Calculated properties

## (101) surface of α-cristobalite SiO2 with 4.9 Q³ silanols/nm², band of the O-H stretch of weakly hydrogen-bonded OH bonded to Si (4 modes per cell) at the reacting site after the step O-H* + MoOCl4 → O-MoOCl3* + HCl, 1.6 nm² per periodic cell
DFT (PBEsol) results
remark: not checked against measurements; the product may have lower forms
infrared intensity I⊥ (per cell, field perpendicular to the surface plane): 150 km/mol